Calculated properties

transition-state theory on r2SCAN+rVV10 predicts that MoO2Cl2 adsorbed on a full inhibitor layer of benzotriazole (bound by benzotriazole + OH* → C6H4N3* + H2O; 3.6 per nm²), less one molecule per cell, on a-Al2O3 slab with 7.2 surface OH per nm² (A = 1.11 nm² per cell) (remark: not checked against measurements; one patch of a glass that a learned potential made; the slab has a lower form; with estimated vibrations) has a Arrhenius activation energy of molecular desorption (400 °C) of 1.27 eV, a log10 of the prefactor of molecular desorption in s⁻¹ (400 °C) of 18.3, a log10 of the rate constant of molecular desorption in s⁻¹ (250 °C) of 6.1, a log10 of the rate constant of molecular desorption in s⁻¹ (400 °C) of 8.9 and a log10 of the rate constant of molecular desorption in s⁻¹ (550 °C) of 10.6.
PBEsol gives SrTiO3 (perovskite, 4 f.u. cell, 1 La in place of Sr, 1 Al in place of Ti) (lowest arrangement found, (111) film at -2% biaxial strain, space group P1, pseudocubic axes a ≤ b ≤ c) (remark: the same calculation in PBEsol on the r2SCAN+rVV10 structure missed its lab check; for one orientation of the dopants) an optical permittivity along a of 5.61, an optical permittivity along b of 5.76 and an optical permittivity along c of 5.69.
rev-vdW-DF2 with HSE06 band edges predicts that a F dopant on an O site in periclase (magnesium oxide) (μi = μi(pure element) for every species) (remark: not checked against measurements) has a formation energy with Fermi level in mid gap of -0.09 eV and a most stable charge with Fermi level in mid gap of 1 e.
r2SCAN with semicore states gives an O atom (bonded to 1 In and 2 Ga at 1.82 to 2.09 Å) in non-crystalline In-Ga oxide of metal composition In:Ga = 1:1 (melt-quench model no. 4, without defects) (remark: such values missed their lab check; a learned potential made the glass) a quadrupole coupling C_Q of ¹⁷O of 5.30 MHz.
r2SCAN predicts that an O atom (bonded to 2 Ga and 1 Zn; 3.15 Å from the defect) at an O vacancy holding one H (charge -1; as H on metal; the missing O was bonded to 1 Ga and 3 Zn; nearest metals Zn at 1.4 Å, Zn at 1.9 Å, Zn at 2.0 Å, Ga at 2.3 Å and Zn at 3.3 Å) in amorphous Ga-Zn oxide (Ga:Zn = 1:5) (remark: such values missed their lab check; a learned potential made the glass; it may ionize in a larger cell; metals trap two of the electrons, and in HSE06 such forms are almost never as stable as charge +1) has a quadrupole coupling C_Q of ¹⁷O of 4.18 MHz and a field-gradient asymmetry η of 0.26.
PBEsol on HSE06 geometries gives a C–vacancy defect pair (C_O–V_O) in ordered Hf0.5Zr0.5O2 (Pc, No. 7) (polar orthorhombic phase, Hf and Zr in alternate (001) planes, charge +1, spin 1/2, on the O site with 2 Hf and 2 Zr at a mean 2.19 Å and the O site with 2 Hf and 2 Zr at a mean 2.19 Å, about C1 symmetry, nucleus: O with 2 Hf at 2.03 to 2.21 Å and 1 Zr at 2.11 Å, 2.53 Å from the atom with the most spin) (remark: this charge is never the stable one) an isotropic ¹⁷O hyperfine coupling a of -33.0 MHz, an axial ¹⁷O hyperfine coupling b (A∥ = a + 2b) of -13.2 MHz, a quadrupole coupling eQVzz/h of ¹⁷O of 1.69 MHz and a net spin on the atom (in its Voronoi cell) of 0.088 electrons.
ωB97M-V//ωB97X-D3(BJ) gives the gas-phase abstraction pathway from NbCl5 + CH3 to NbCl4 + CH3Cl (remark: this method missed its lab check on transition metals' reaction enthalpies) a reaction enthalpy at 298 K of -91.2 kJ/mol, a Gibbs energy of reaction at 100 °C and 1 bar of -100.0 kJ/mol, a Gibbs energy of reaction at 200 °C and 1 bar of -101.5 kJ/mol, a Gibbs energy of reaction at 300 °C and 1 bar of -102.7 kJ/mol and a Gibbs energy of reaction at 400 °C and 1 bar of -103.6 kJ/mol.
r2SCAN+rVV10 predicts that a 3-atom Ru cluster on TiN(111), with a full layer of O in the places of the next N, and H on one O in three (lowest flat-lying form) (remark: its magnetic state differs between methods; an idealized termination) has a shortest Ru-Ru distance within the cluster of 2.42 Å, a shortest distance to a surface O atom of 2.36 Å, a net Bader charge on the cluster of 0.80 e, a net Hirshfeld spin moment on the cluster of 8.5 μB and an adhesion energy against the free cluster frozen in this shape (positive if bound) of 2.08 eV.
LDA predicts that beryllium- and antimony-doped TiO2 anatase (1 Be and 2 Sb in place of titanium in 8 formula units) (stress-free P1 cell, most stable atomic arrangement found, axes from the ideal anatase lattice (a ≤ b), evaluated for a single domain at 0 K with strain clamped) (remark: the same calculation in r2SCAN+rVV10 missed its lab check) has a mean static permittivity of 24.0, a static permittivity along a of 21.8, a static permittivity along b of 34.5 and a static permittivity along c of 15.7.
r2SCAN ΔSCF predicts that an O atom (neighbours Ga at 1.86 Å (which has 4 O), In at 2.04 Å (5 O), In at 2.13 Å (6 O); 3.12 Å from the defect) at an O vacancy holding one H (charge -1; as H on metal; the missing O was bonded to 2 In and 1 Ga; nearest metals In at 1.8 Å, In at 2.2 Å, Ga at 2.9 Å, Ga at 3.2 Å and Ga at 3.2 Å) in amorphous In-Ga oxide (In:Ga = 2:1) (remark: not checked against measurements; a learned potential made the glass; it may ionize in a larger cell; metals trap two of the electrons, and in HSE06 such forms are almost never as stable as charge +1; without the cell's charged background, about 0.2 eV higher per unit of positive charge) has a core-level O 1s binding-energy shift (relative to its element's mean in the defect-free film) of 0.05 eV.
RPBE//rev-vdW-DF2 gives chain-C6 adsorbed on Ru/Si-terminated CsCl-type RuSi(110) (chain-C6: a chain of bare carbon atoms) (remark: the same calculation in rev-vdW-DF2 missed its lab check) a formation energy (against CH4(g) and H2(g)) of 13.62 eV.
r2SCAN-D4/SMD//B3LYP-D4 predicts that the aqueous cleavage of the Si-Ge bond of SiH2F-GeH3 (a cluster model of SiGe) by HF2⁻ (3 further explicit waters, etchant at 1 mol/L, associative path) (remark: this method missed its lab check; the change with temperature is unreliable; ωB97M-V's barriers for Ge and SiGe are far above those from measured etch rates) has a log10 of the Eyring rate per bond in s⁻¹ (80 °C, 1 mol/L of etchant) of 4.9.